DFT results

Formula, Case, Theory, Result
gaseous SF2Br⁻, "singlet, anion of: bromodifluorosulfur", ωB97X-D3(BJ), minimum center–ligand bond length r(S–F) 1.620 Å; longest S–F distance from the central atom to a ligand 1.718 Å; sulfur–bromine distance 2.634 Å; minimum Br-S-F angle 88 °; maximum bond angle θ(Br-S-F) 178 °; ∠F–S–F 90 °
gaseous SF4Br⁺, "singlet, in loosely held pieces, cation of: bromotetrafluorosulfur", ωB97X-D3(BJ), shortest S–F interatomic distance 1.516 Å; sulfur–bromine distance 3.924 Å
gaseous SF4Cl, name: chlorotetrafluorosulfur, ωB97X-D3(BJ), minimum center–ligand bond length r(S–F) 1.547 Å; longest S–F distance from the central atom to a ligand 1.618 Å; sulfur–chlorine distance 2.157 Å; minimum Cl-S-F angle 91 °; maximum bond angle θ(Cl-S-F) 171 °; smallest F–S–F bond angle 89 °